Calculated properties

r2SCAN meta-GGA run on cubic Ba2BiMgO6 (Fm-3m) finished: CIELAB lightness L* = 36, color coordinate a* = -5, color parameter b* = -7, chroma C* = 9